Calculated properties

amorphous indium gallium zinc oxide with an atomic ratio of In:Ga:Zn = 1:1:4, O atom (bonded to 1 In and 3 Zn; 3.35 Å from the defect) at an O vacancy holding one H (charge -1; as H on metal; the missing O was bonded to 1 Ga and 3 Zn; nearest metals Ga at 1.7 Å, Zn at 2.0 Å, Zn at 2.5 Å, Zn at 2.6 Å and Zn at 3.3 Å) by HSE06 on r²SCAN geometries (remark: such values missed their lab check; a learned potential made the glass; it may ionize in a larger cell; metals trap two of the electrons, and in HSE06 such forms are almost never as stable as charge +1; includes a lasting rearrangement of the glass) -> ¹⁷O quadrupolar coupling constant C_Q 4.61 MHz
amorphous InGaZnO4 with a low mass density of 5.53 g cm⁻³, O atom (bonded to 1 In, 1 Ga and 1 Zn; 3.32 Å from the defect) at interstitial H (charge -1; as H on metal; nearest metals In at 1.9 Å, In at 2.0 Å, In at 3.6 Å, In at 3.7 Å and In at 3.7 Å) by r2SCAN (remark: such values missed their lab check; a learned potential made the glass; usually not the lowest form at this charge) -> ¹⁷O quadrupolar coupling constant C_Q -5.46 MHz, quadrupole asymmetry parameter η 0.84
amorphous In-Ga-Zn oxide (In:Ga:Zn = 10:1:1), O atom (bonded to 4 In; 3.32 Å from the defect) at interstitial H (charge +1; as a hydroxyl; nearest metals In at 2.5 Å, In at 2.6 Å, In at 2.8 Å, In at 2.9 Å and In at 2.9 Å) by HSE06 on r²SCAN geometries (remark: such values missed their lab check; a learned potential made the glass; the structure isn't a minimum in HSE06; includes a lasting rearrangement of the glass) -> ¹⁷O quadrupolar coupling constant C_Q -2.93 MHz
amorphous indium-gallium oxide (1:2 In:Ga), O atom (bonded to 1 In and 2 Ga; 2.93 Å from the defect) at interstitial H (charge -1; as H on metal; nearest metals In at 1.8 Å, Ga at 1.9 Å, Ga at 3.2 Å, In at 3.3 Å and Ga at 3.7 Å) by HSE06 on r²SCAN geometries (remark: such values missed their lab check; a learned potential made the glass; usually not the lowest form at this charge) -> ¹⁷O quadrupolar coupling constant C_Q 4.70 MHz
amorphous indium-gallium oxide (1:1 In:Ga), O atom (bonded to 1 In and 2 Ga at 1.82 to 2.16 Å) (the lower in coupling of 2 such), no defects, quench #1 by r²SCAN with semicore states (remark: such values missed their lab check; a learned potential made the glass) -> ¹⁷O quadrupolar coupling constant C_Q 4.87 MHz
amorphous indium gallium zinc oxide with an atomic ratio of In:Ga:Zn = 1:1:2, O atom (bonded to 1 In, 1 Ga and 2 Zn; 3.80 Å from the defect) at an O vacancy holding one H (charge -1; as H on metal; the missing O was bonded to 1 Ga and 2 Zn; nearest metals Zn at 1.6 Å, Zn at 1.9 Å, Ga at 2.0 Å, Zn at 2.9 Å and Ga at 3.3 Å) by LAK on r²SCAN geometries (remark: such values missed their lab check; a learned potential made the glass; it may ionize in a larger cell; metals trap two of the electrons, and in HSE06 such forms are almost never as stable as charge +1) -> ¹⁷O quadrupolar coupling constant C_Q 3.56 MHz
amorphous indium gallium zinc oxide with an atomic ratio of In:Ga:Zn = 2:1:1, O atom (bonded to 2 In and 1 Ga; 2.67 Å from the defect) at interstitial H (charge +1; as a hydroxyl; nearest metals In at 2.5 Å, Ga at 2.7 Å, In at 2.7 Å, In at 2.8 Å and In at 3.1 Å) by HSE06 on r²SCAN geometries (remark: such values missed their lab check; a learned potential made the glass) -> ¹⁷O quadrupolar coupling constant C_Q 5.30 MHz
In2O3 in the amorphous state, O atom (bonded to 3 In; 2.83 Å from the defect) (the higher in coupling of 2 such) at interstitial H (charge +1; as a hydroxyl; nearest metals In at 2.7 Å, In at 2.8 Å, In at 3.1 Å, In at 3.2 Å and In at 3.2 Å) by r2SCAN (remark: such values missed their lab check; a learned potential made the glass; includes a lasting rearrangement of the glass; the sign means little, as η is near 1) -> ¹⁷O quadrupolar coupling constant C_Q 5.52 MHz, quadrupole asymmetry parameter η 0.97
amorphous Ga-Zn oxide (Ga:Zn = 1:2), O atom (bonded to 3 Ga and 1 Zn; 3.80 Å from the defect) at interstitial H (charge +1; as a hydroxyl; nearest metals Ga at 2.4 Å, Zn at 2.5 Å, Zn at 2.5 Å, Zn at 2.6 Å and Zn at 2.8 Å) by r2SCAN (remark: such values missed their lab check; a learned potential made the glass; includes a lasting rearrangement of the glass) -> ¹⁷O quadrupolar coupling constant C_Q 2.02 MHz, quadrupole asymmetry parameter η 0.80
amorphous In-Zn oxide (In:Zn = 5:1), O atom (bonded to 3 In and 1 Zn; to 4 In and 1 Zn without the defect; 2.93 Å from the defect) at interstitial H (charge -1; as a hydroxyl; nearest metals Zn at 2.4 Å, Zn at 2.5 Å, In at 2.7 Å, In at 2.7 Å and In at 3.5 Å) by HSE06 on r²SCAN geometries (remark: such values missed their lab check; a learned potential made the glass; it may ionize in a larger cell; metals trap two of the electrons, and in HSE06 such forms are almost never as stable as charge +1; includes a lasting rearrangement of the glass; the sign means little, as η is near 1) -> ¹⁷O quadrupolar coupling constant C_Q -1.31 MHz
amorphous indium gallium zinc oxide with an atomic ratio of In:Ga:Zn = 5:1:6, O atom (bonded to 1 In, 1 Ga and 1 Zn at 1.84 to 2.15 Å), no defects, quench #1 by r2SCAN (remark: such values missed their lab check; a learned potential made the glass) -> ¹⁷O quadrupolar coupling constant C_Q 5.16 MHz, quadrupole asymmetry parameter η 0.45
amorphous indium gallium zinc oxide with an atomic ratio of In:Ga:Zn = 3:1:2, O atom (bonded to 1 In, 1 Ga and 2 Zn; 3.10 Å from the defect) at interstitial H (charge -1; as H on metal; nearest metals Zn at 1.7 Å, In at 2.0 Å, Ga at 2.9 Å, Zn at 2.9 Å and Zn at 3.2 Å) by r2SCAN (remark: such values missed their lab check; a learned potential made the glass; usually not the lowest form at this charge) -> ¹⁷O quadrupolar coupling constant C_Q 3.32 MHz, quadrupole asymmetry parameter η 0.34
amorphous indium gallium zinc oxide with an atomic ratio of In:Ga:Zn = 2:2:1, O atom (bonded to 4 In at 2.10 to 2.18 Å), no defects, quench #5 by HSE06 on r²SCAN geometries (remark: such values missed their lab check; a learned potential made the glass) -> ¹⁷O quadrupolar coupling constant C_Q 3.61 MHz
amorphous indium gallium zinc oxide with an atomic ratio of In:Ga:Zn = 3:2:1, O atom (bonded to 3 In and 1 Ga; 3.03 Å from the defect) at interstitial H (charge -1; as a hydroxyl; nearest metals Ga at 2.4 Å, Zn at 2.6 Å, In at 2.7 Å, Ga at 2.8 Å and In at 2.9 Å) by LAK on r²SCAN geometries (remark: such values missed their lab check; a learned potential made the glass; it may ionize in a larger cell; metals trap two of the electrons, and in HSE06 such forms are almost never as stable as charge +1) -> ¹⁷O quadrupolar coupling constant C_Q -2.00 MHz
amorphous In-Ga oxide (In:Ga = 1:5), O atom (bonded to 3 Ga; 3.17 Å from the defect) at an O vacancy (charge 0; the missing O was bonded to 3 Ga; nearest metals Ga at 1.5 Å, Ga at 1.8 Å, Ga at 2.1 Å, Ga at 3.2 Å and Ga at 3.5 Å) by HSE06 on r²SCAN geometries (remark: such values missed their lab check; a learned potential made the glass) -> ¹⁷O quadrupolar coupling constant C_Q 3.92 MHz
amorphous indium gallium zinc oxide with an atomic ratio of In:Ga:Zn = 2:1:2, O atom (bonded to 1 In, 1 Ga and 2 Zn at 1.89 to 2.21 Å), no defects, quench #2 by HSE06 on r²SCAN geometries (remark: such values missed their lab check; a learned potential made the glass) -> ¹⁷O quadrupolar coupling constant C_Q 2.16 MHz